Computed values

Zn<sub>3</sub>Cd<sub>2</sub>MgO<sub>6</sub> (P3m1), neutral Va<sub>Cd</sub> defect (site 2 of 2), cell size N<sub>atoms</sub> = 36
functional: DFT-LDA
mean outward shift of the defect site's first shell of neighbours: 0.005 Å
largest shift of a host atom: 0.207 Å

Pt<sub>2</sub>Ti<sub>2</sub>GeSi (R3m), neutral Va<sub>Si</sub> defect, cell size N<sub>atoms</sub> = 24
functional: r2SCAN meta-GGA
mean outward shift of the defect site's first shell of neighbours: 0.074 Å
largest shift of a host atom: 0.081 Å

Al<sub>3</sub>Ga<sub>2</sub>InAs<sub>2</sub>P<sub>4</sub> (P1), neutral Ga<sub>Al</sub> defect (site 2 of 3), cell size N<sub>atoms</sub> = 36
functional: DFT (PBEsol)
mean outward shift of the defect site's first shell of neighbours: -0.002 Å
largest shift of a host atom: 0.008 Å

TiHfSi<sub>4</sub> (F222), neutral Va<sub>Si</sub> defect (14-fold site), cell size N<sub>atoms</sub> = 36
functional: DFT (PBEsol)
mean outward shift of the defect site's first shell of neighbours: -0.028 Å
largest shift of a host atom: 0.276 Å

Ga<sub>2</sub>InAs<sub>2</sub>Sb (Cm), neutral Va<sub>In</sub> defect, -1% biaxial strain in the (001) plane of the ordered structure, 30-atom supercell
functional: DFT (PBEsol)
mean outward shift of the defect site's first shell of neighbours: -0.402 Å
largest shift of a host atom: 0.574 Å

Pt<sub>2</sub>NaSe<sub>3</sub> (P6<sub>3</sub>mc), neutral Va<sub>Se</sub> defect (site 1 of 2), cell size N<sub>atoms</sub> = 24
functional: DFT (PBEsol)
mean outward shift of the defect site's first shell of neighbours: -0.178 Å
largest shift of a host atom: 0.488 Å

spinel cadmium aluminate, neutral Va<sub>Al</sub> defect, cell size N<sub>atoms</sub> = 28
functional: DFT (PBE)
mean outward shift of the defect site's first shell of neighbours: 0.271 Å
largest shift of a host atom: 0.336 Å

AlB3N4 (Amm2), neutral N vacancy (next to 4 B), 48-atom cell
functional: DFT (PBEsol)
mean outward shift of the defect site's first shell of neighbours: 0.186 Å
largest shift of a host atom: 0.234 Å

Cu<sub>4</sub>Pt (Immm), neutral Pt<sub>Cu</sub> defect (next to 8 Cu and 4 Pt), cell size N<sub>atoms</sub> = 35
functional: DFT (PBEsol)
mean outward shift of the defect site's first shell of neighbours: 0.039 Å
largest shift of a host atom: 0.077 Å

Zn<sub>5</sub>MgTe<sub>6</sub> (P1), neutral Va<sub>Te</sub> defect (site 6 of 6), cell size N<sub>atoms</sub> = 24
functional: DFT (PBEsol)
mean outward shift of the defect site's first shell of neighbours: -0.290 Å
largest shift of a host atom: 0.841 Å

SnSi<sub>4</sub>C<sub>5</sub> (Cm), neutral Va<sub>C</sub> defect (site 4 of 5), cell size N<sub>atoms</sub> = 30
functional: DFT (PBEsol)
mean outward shift of the defect site's first shell of neighbours: -0.005 Å
largest shift of a host atom: 0.139 Å

Al<sub>3</sub>Pt<sub>2</sub> (P-3m1), neutral Pt<sub>Al</sub> defect (11-fold site), 45-atom simulation cell, -0.8% equibiaxial strain parallel to (0001)
functional: DFT (PBEsol)
mean outward shift of the defect site's first shell of neighbours: -0.010 Å
largest shift of a host atom: 0.234 Å

Ta<sub>5</sub>Zr<sub>2</sub>C<sub>7</sub> (P-1), neutral Va<sub>C</sub> defect (site 3 of 4), cell size N<sub>atoms</sub> = 28
functional: DFT (PBEsol)
mean outward shift of the defect site's first shell of neighbours: 0.076 Å
largest shift of a host atom: 0.118 Å

Zr<sub>2</sub>S<sub>3</sub>Se (P3m1), neutral Se<sub>S</sub> defect (site 1 of 3), cell size N<sub>atoms</sub> = 24
functional: PBE+D3(BJ)
mean outward shift of the defect site's first shell of neighbours: 0.029 Å
largest shift of a host atom: 0.037 Å

Ni<sub>2</sub>CoSi<sub>6</sub> (Immm), neutral Va<sub>Co</sub> defect, cell size N<sub>atoms</sub> = 36
functional: DFT (PBEsol)
mean outward shift of the defect site's first shell of neighbours: -0.100 Å
largest shift of a host atom: 0.125 Å

cupric oxide (P4<sub>2</sub>/mmc), neutral Va<sub>Cu</sub> defect, cell size N<sub>atoms</sub> = 32
functional: DFT (PBEsol)
mean outward shift of the defect site's first shell of neighbours: 0.173 Å
largest shift of a host atom: 0.177 Å